{"formula": "FeCr2O4", "sg": "Fd-3m", "case": "neutral Fe vacancy, 28-atom cell", "xc": "GGA-PBEsol", "mean outward relaxation of the nearest neighbours around the defect [Å]": 0.093, "maximum host-atom displacement [Å]": 0.094}
{"formula": "calcium selenate", "sg": "P6222", "case": "neutral Ca vacancy, 36-atom simulation cell", "xc": "GGA-PBEsol", "mean outward relaxation of the nearest neighbours around the defect [Å]": 0.035, "maximum host-atom displacement [Å]": 0.782}
{"formula": "NaBi3", "sg": "P63/mmc", "case": "neutral Na vacancy, 24-atom cell", "xc": "GGA-PBEsol", "mean outward relaxation of the nearest neighbours around the defect [Å]": -0.047, "maximum host-atom displacement [Å]": 0.048}
{"formula": "S3 Se1 Ta1 W1", "sg": "P3m1", "case": "neutral Se vacancy, 24-atom simulation cell", "xc": "r2SCAN+D3(BJ)", "mean outward relaxation of the nearest neighbours around the defect [Å]": -0.056, "maximum host-atom displacement [Å]": 0.068}
{"formula": "Bi3 S2 Sb3 Se4", "sg": "P3m1", "case": "neutral Sb vacancy (site 3 of 3), 36-atom simulation cell", "xc": "r2SCAN+D3(BJ)", "mean outward relaxation of the nearest neighbours around the defect [Å]": 0.050, "maximum host-atom displacement [Å]": 0.472}
{"formula": "ordered Ge0.25Si0.75O2", "sg": "C2", "case": "neutral O vacancy (site 4 of 4), 24-atom simulation cell", "xc": "GGA-PBE", "mean outward relaxation of the nearest neighbours around the defect [Å]": -0.312, "maximum host-atom displacement [Å]": 0.723}
{"formula": "C3 Ge1 Si4", "sg": "P-43m", "case": "neutral Ge vacancy, 32-atom simulation cell", "xc": "GGA-PBE", "mean outward relaxation of the nearest neighbours around the defect [Å]": -0.119, "maximum host-atom displacement [Å]": 0.119}
{"formula": "ordered CdSe0.75S0.25", "sg": "P-43m", "case": "neutral S antisite on the Se site, 32-atom simulation cell", "xc": "GGA-PBEsol", "mean outward relaxation of the nearest neighbours around the defect [Å]": -0.087, "maximum host-atom displacement [Å]": 0.087}
{"formula": "C5 Ge1 Si6", "sg": "P31m", "case": "neutral Si vacancy (site 1 of 3), 36-atom simulation cell", "xc": "r²SCAN", "mean outward relaxation of the nearest neighbours around the defect [Å]": 0.060, "maximum host-atom displacement [Å]": 1.828}
{"formula": "HfZr2CN2", "sg": "P3m1", "case": "neutral Zr vacancy (next to 3 C and 3 N), 24-atom cell", "xc": "r²SCAN", "mean outward relaxation of the nearest neighbours around the defect [Å]": 0.103, "maximum host-atom displacement [Å]": 0.137}
{"formula": "Ag1 Cu2 Sn1", "sg": "P21/m", "case": "neutral Ag vacancy, 32-atom simulation cell", "xc": "r²SCAN", "mean outward relaxation of the nearest neighbours around the defect [Å]": -0.050, "maximum host-atom displacement [Å]": 0.188}
{"formula": "Cd6 S1 Se5", "sg": "P3m1", "case": "neutral S antisite on the Se site (site 4 of 5), 36-atom simulation cell", "xc": "GGA-PBE", "mean outward relaxation of the nearest neighbours around the defect [Å]": -0.088, "maximum host-atom displacement [Å]": 0.097}